DFT results

| Formula | Space group | Case | Method | Remark | Result |
|---|---|---|---|---|---|
| gas-phase reaction SiH2Cl2 → SiHCl + HCl | - | - | CCSD(T)//PBE0-D3(BJ) | - | reaction enthalpy at 298 K 276.2 kJ/mol |
| quartz (silicon dioxide) | P3221 | Pt_i, charge -1, spin 1/2, about C1 symmetry, nucleus: Pt with 1 Si at 2.20 Å and 2 O at 2.34 to 2.35 Å, part of the defect and with the most spin | DD-PBE0 on HSE06 geometries | this charge is never the stable one | net spin on the atom (in its Voronoi cell) 0.551 electrons |
| otherwise H-covered InN(0001) | - | reaction NH3(g) + CH3* → NH2* + CH4(g) (exchange with a surface group; the molecule's H atom bonds to the surface group's C atom, and the rest of the molecule stays on the surface) at a surface In atom, H on three top atoms in four, a neighbouring In bears H, 1.30 nm² cell | HSE06-D3(BJ)//r2SCAN+rVV10 | not checked against measurements | activation barrier (from the adsorbed state) 1.48 eV; transition-state energy (relative to the separated reactants) -0.14 eV; reverse barrier (from the adsorbed products) 0.98 eV |
| wurtzite ZnO | P63mc | Cu on Zn's site next to N on O's site, charge +2, spin 1, about Cs symmetry, nucleus: O with 1 N at 1.36 Å and 2 Zn at 2.11 Å, 1.36 Å from the atom with the most spin | PBEsol on HSE06 geometries | - | isotropic ¹⁷O hyperfine coupling a -6.13 MHz; axial ¹⁷O hyperfine coupling b (A∥ = a + 2b) -11.6 MHz; quadrupole coupling eQVzz/h of ¹⁷O -9.65 MHz; net spin on the atom (in its Voronoi cell) 0.254 electrons |
| non-crystalline HfO2 with 6.7 surface OH groups per square nanometer | - | reaction O-H* + MoCl5 → O-MoCl4* + HCl at a full inhibitor layer of bis(dimethylamino)dimethylsilane (bound by SiMe2(NMe2)2 + H* → SiC4H12N* + C2H7N; 1.7 per nm²), 1.19 nm² slab cell, gas phase at 10 Pa | transition-state theory on HSE06-D3(BJ)//r2SCAN+rVV10 | not checked against measurements; from a constrained structure, not a true saddle; includes a rearrangement of the surface; its electronic state is in doubt; one patch of a glass that a learned potential made; with estimated vibrations | log10 of the net rate per site in s⁻¹, ignoring competing reactions (250 °C) 3.0; log10 of the net rate per site in s⁻¹, ignoring competing reactions (400 °C) 1.9; log10 of the net rate per site in s⁻¹, ignoring competing reactions (550 °C) 1.2 |
| Rh(110) with one Rh atom 5.2 Å below the surface replaced by F | - | - | BEEF-vdW on rescaled rev-vdW-DF2 geometries | the same calculation in rev-vdW-DF2 missed its lab check on pure metals | substitution energy (F taken from gaseous HF minus ½ H2, Rh returned to solid Rh) 3.39 eV |
| layered hexagonal AlN alloyed with Mg and Ta (16.7% and 8.33% of the cation sublattice, respectively), flat layers imposed | - | epitaxially strained to the (0001) plane of the wurtzite phase at +2% biaxial strain, single Al36Mg8Ta4N48 SQS | HSE06 on r2SCAN+rVV10 geometries | not checked against measurements | highest filled level relative to the wurtzite film's (aligned at the anions) 0.94 eV; lowest empty level relative to the wurtzite film's (aligned at the anions) -0.81 eV |
| Ruddlesden-Popper phase Ca3Ti2O7 | - | (001) film at +2% biaxial strain, space group Cmc21, the ideal Ruddlesden-Popper cell's axes a ≤ b | DFT (LDA) | not checked against measurements | mean polar displacement of Ti along a 0.085 Å; mean polar displacement of Ti along b 0.085 Å; mean polar displacement of Ti along c 0.000 Å |
| V_O near the a-SiO2/a-InGaZnO4 interface, model 2 | - | layer: amorphous InGaZnO4, distance from interface 1: 1.2 Å, bonded atoms: 1 In + 2 Zn, Fermi level: VBM of a-InGaZnO4, reference: O2 molecules | DFT (r2SCAN) | one site in one model; the defect moves or rebonds away from this site; a nearby site is lower; not converged with the cell's size; a lower structure may be missing; not checked against measurements | formation energy (charge +2) 0.74 eV |
| the gas-phase dissociation SiCl3(NEt2) → SiCl3 + NEt2 | - | - | ωB97M-V//ωB97X-D3(BJ) | not checked against measurements | bond dissociation energy at 0 K 4.22 eV |
| the gas-phase reaction AlEt2Cl + H2O → AlEtCl(OH) + C2H6 | - | - | transition-state theory on ωB97M(2)//PBE0-D3(BJ) | not checked against measurements; the reactants first form a complex; the barrier from the reactants' complex may be much higher | log10 of the rate per molecule in s⁻¹ under 100 Pa of the co-reactant (200 °C) 3.0; log10 of the rate per molecule in s⁻¹ under 100 Pa of the co-reactant (300 °C) 2.9; log10 of the rate per molecule in s⁻¹ under 100 Pa of the co-reactant (400 °C) 2.8 |
| HfF4 + Zn(C2H5)2 → Hf(C2H5)F3 + Zn(C2H5)F (gas-phase ligand exchange) | - | - | collision-limit rate theory on CCSD(T)//ωB97X-D3(BJ) | not checked against measurements; no saddle was found, and the real rate may be far lower | log10 of an upper bound on the rate constant in cm³ molecule⁻¹ s⁻¹ (100 °C, high-pressure limit) -23.5; log10 of an upper bound on the rate constant in cm³ molecule⁻¹ s⁻¹ (200 °C, high-pressure limit) -20.3; log10 of an upper bound on the rate constant in cm³ molecule⁻¹ s⁻¹ (300 °C, high-pressure limit) -18.2; log10 of an upper bound on the rate constant in cm³ molecule⁻¹ s⁻¹ (400 °C, high-pressure limit) -16.7 |